Computed values

- CaWB3 in P21/m: r2SCAN field gradient Vzz (Ca) -2.81 ×10²¹ V/m², field gradient's asymmetry (Ca) 0.09, quadrupole coupling size (Ca) 2.77 MHz, highest NQR line (Ca) 0.593 MHz, field gradient Vzz (W) -13.5 ×10²¹ V/m², field gradient's asymmetry (W) 0.92
- Hf3CuAl3Si2 in P-62m: r2SCAN resistivity times mean free path along worst axis 59.0 ×10⁻¹⁶ Ω m²